First-principles data

C13H16N2O5 (space group P-1) by r2SCAN+rVV10 -> hole effective mass at 7° from the a axis 13 m0, effective hole mass 12° away from the [011] direction 18 m0
K3CrS3 (space group C2/m) by r2SCAN+rVV10 -> m*_h,b 15 m0, effective hole mass parallel to a 22 m0
Cs3Rb2KI6 (space group C2/m) by r2SCAN+rVV10 -> m*_h,b 2.7 m0, hole effective mass at 13 degrees from the crystallographic c direction 2.8 m0, hole effective mass at 13° from the a* axis 3.0 m0
MoPO4 (space group Cmcm) by r2SCAN+U -> m*_h,b 3.8 m0, effective hole mass parallel to a 4.9 m0, hole effective mass along the c axis 5.3 m0
AgB2S4O16 (space group P-1) by r2SCAN -> effective hole mass 12° away from the [01−1] direction 5.0 m0, hole effective mass at 17° from the a axis 18 m0, effective hole mass 10° away from the [1−1−1] direction 35 m0
Ag2GaSbS4 (space group Pmn21) by r2SCAN -> m*_h,b 0.78 m0, hole effective mass along the c axis 0.89 m0, effective hole mass parallel to a 1.2 m0
FrMn2O4 (space group P-1) by r2SCAN+U -> effective mass of holes at 17° to the b-axis 1.3 m0, hole effective mass at 18° from the a* axis 2.4 m0, m* of holes at 3° from the normal to (001) 48 m0
AlTi2VO6 (space group P1) by r2SCAN+U -> effective hole mass 6° away from the [101] direction 5.2 m0, effective mass of holes at 7° to the ac-plane normal 7.7 m0, effective hole mass 9° away from the [10−1] direction 36 m0
Pb2MnO2Cl2 (space group C2/m) by r2SCAN+U+rVV10 -> m*_h,b 1.9 m0, effective hole mass 19° away from the [101] direction 3.4 m0, effective hole mass 11° away from the [10−1] direction 8.9 m0
Li2Cu2ThSe4 (space group C2/m) by r2SCAN -> m*_h,b 0.40 m0, m* of holes at 18° from the normal to (001) 4.8 m0, hole effective mass at 18° from the a axis 30 m0
LiTlZrBr6 (space group P-31c) by r2SCAN+rVV10 -> basal-plane hole effective mass 0.88 m0, hole effective mass along the c axis 0.66 m0
FrCaAlF6 (space group Imma) by r2SCAN -> m*_h,b 5.5 m0, hole effective mass along the c axis 11 m0, effective hole mass parallel to a 26 m0
Cs3RbCo2Cl8 (space group P-3m1) by r2SCAN+U+rVV10 -> basal-plane hole effective mass 20 m0
NaSr3Y(PO4)3F (space group P-3) by r2SCAN -> basal-plane hole effective mass 13 m0, hole effective mass along the c axis 9.1 m0
ZrTe2Br5 (space group C2/m) by r2SCAN+rVV10 -> m* of holes at 11° from the normal to (001) 1.4 m0, m*_h,b 1.5 m0, hole effective mass at 11° from the a axis 7.7 m0
CsLaPdO3 (space group C2/m) by r2SCAN -> m*_h,b 1.2 m0, hole effective mass along the c axis 6.4 m0